Computed values

α-cristobalite SiO2(101) with 4.9 single silanols per nm², band of the C-C stretch of CH3 bonded to C (mixed with the rock of CH3 bonded to C; the higher in wavenumber of 2 such; 2 modes per cell) at the reacting site after the step O-H* + Hf(OEt)4 → O-Hf(OEt)3* + EtOH, 1.6 nm² cell by r2SCAN+rVV10 (remark: the product may have lower forms) → mean length of the stretching bonds 1.516 Å, Cartesian force constant between the bond's two atoms (along the bond) 19.0 eV/Å², share of the named motion in the band 38 %
β-Si3N4(0001) with 6.0 NH2 and 6.0 NH per nm², band of the C-H stretch of CH2 bonded to C and N (the higher in wavenumber of 2 such; one mode per cell) at the reacting site before the step N-Hf(NH2)(NEtMe)2* + NH3 → N-Hf(NH2)2(NEtMe)* + HNEtMe (earlier: Hf(NEtMe)4 binds at N-H and loses NEtMe as HNEtMe, then NH3 replaces the grafted group's NEtMe with NH2, releasing HNEtMe), 1.5 nm² cell by r2SCAN+rVV10 → mean length of the stretching bonds 1.097 Å, Cartesian force constant between the bond's two atoms (along the bond) 28.3 eV/Å²
clean Si(001)-(2×1) surface, band of the Si-Cl stretch of Cl bonded to Si (one mode per cell) at the reacting site after the step SiH3Cl(g) → SiH2Cl* + H* (at the two atoms of one dimer (bare Si and bare Ge)), lateral cell size 2.4 nm² by r2SCAN+rVV10 (remark: the product may have lower forms) → mean length of the stretching bonds 2.068 Å, Cartesian force constant between the bond's two atoms (along the bond) 13.8 eV/Å²
clean Pt(111), band of the Pt-O stretch of O bonded to Mo and Pt (mixed with the skeletal bend at Mo bonded to Cl, two O and three Pt; one mode per cell) at the reacting site after the step MoO2Cl2 → MoO2Cl* + Cl*, lateral cell size 1.1 nm² by rev-vdW-DF2 (remark: the product may have lower forms) → mean length of the stretching bonds 2.157 Å
clean Ru(0001), band of the antisymmetric N-C stretch of CH3 bonded to N (mixed with the rock of CH3 bonded to N; one mode per cell) at the reacting site before the step NMe2* → MeN=CH2* + H* (earlier: NMe2 is adsorbed alone), lateral cell size 1.0 nm² by rev-vdW-DF2 → mean length of the stretching bonds 1.469 Å
a-InGaZnO4 surface at a coverage of 6.9 OH/nm², band of the symmetric C-H stretch of CH3 bonded to Si (the lower in wavenumber of 2 such; one mode per cell) at the reacting site after the step O-H* + O-SiMe2(NMe2)* → (O)2SiMe2* + HNMe2 (earlier: SiMe2(NMe2)2 binds at O-H and loses NMe2 as HNMe2), lateral cell size 1.2 nm² by DFT (PBEsol) (remark: one small patch, and a learned potential made the glass; the product may have lower forms) → mean length of the stretching bonds 1.107 Å
hydroxylated monoclinic ZrO2(-111), with 4.5 bridging OH per nm², band of the Zr-O stretch of O bonded to Hf and Zr (mixed with the antisymmetric Zr-O stretch of O bonded to Hf and three Zr; one mode per cell) at the reacting site before the step O-HfCl3* + H2O → O-HfCl2(OH)* + HCl (earlier: HfCl4 binds at O-H and loses Cl as HCl), 1.3 nm² cell by DFT (PBEsol) → mean length of the stretching bonds 2.004 Å
clean W(110), band of the C-O stretch of O bonded to C and two W (the higher in wavenumber of 2 such; one mode per cell) at the reacting site after the step Mo(CO)6 → Mo(CO)5* + CO*, lateral cell size 1.1 nm² by DFT (PBEsol) (remark: the product may have lower forms) → mean length of the stretching bonds 1.286 Å
clean Ir(111), band of the symmetric C-H stretch of CH3 bonded to Ga (2 modes per cell) at the reacting site after the step GaMe3 → GaMe2* + Me*, lateral cell size 1.0 nm² by r2SCAN+rVV10 (remark: the product may have lower forms) → mean length of the stretching bonds 1.093 Å, Cartesian force constant between the bond's two atoms (along the bond) 30.5 eV/Å²
amorphous HfO2 with 6.7 OH per nm², band of the O-H stretch of weakly hydrogen-bonded OH bonded to two Hf (the higher in wavenumber of 2 such; 2 modes per cell) at the reacting site before the step O-H* + O-HfCl3* → (O)2HfCl2* + HCl (earlier: HfCl4 binds at O-H and loses Cl as HCl), 1.2 nm² cell by rev-vdW-DF2 (remark: one small patch, and a learned potential made the glass) → mean length of the stretching bonds 0.975 Å
clean Cu(100), band of the symmetric Cu-N stretch of N bonded to two C and two Cu (mixed with the motion of the slab's own bonds; one mode per cell) at the reacting site after the step SiMe3(NMe2) → SiMe3* + NMe2*, lateral cell size 1.0 nm² by DFT (PBEsol) (remark: the product may have lower forms) → mean length of the stretching bonds 1.982 Å
ZnS(110) (B3 structure) with a partially dissociated H2S layer (1:1 with surface Zn, one-third present as SH + H), band of the less bonded S-H stretch of hydrogen-bonded SH2 bonded to Zn (one mode per cell), lateral cell size 1.2 nm² by rev-vdW-DF2 → mean length of the stretching bonds 1.378 Å
bare Al(111), band of the symmetric Mo-C stretch of C bonded to Mo and O (one mode per cell) at the reacting site after the step Mo(CO)6 → Mo(CO)5* + CO*, 1.1 nm² cell by DFT (PBEsol) (remark: the product may have lower forms) → mean length of the stretching bonds 2.000 Å
fluorinated rutile GeO2(110), with 5.6 terminal F and 5.6 bridging F per nm², band of the symmetric Ge-F stretch of F bonded to two Ge (6 modes per cell), lateral cell size 1.1 nm² by r2SCAN+rVV10 → mean length of the stretching bonds 1.918 Å, Cartesian force constant between the bond's two atoms (along the bond) 5.6 eV/Å²
clean Mo(110), band of the symmetric C-H stretch of CH2 bonded to C and Ru (mixed with the antisymmetric C-H stretch of CH3 bonded to C; 2 modes per cell) at the reacting site after the step Ru(dmbd)(CO)3 → Ru(dmbd)(CO)2* + CO* (dmbd = 2,3-dimethylbutadiene), lateral cell size 1.1 nm² by DFT (PBEsol) (remark: the product may have lower forms) → mean length of the stretching bonds 1.096 Å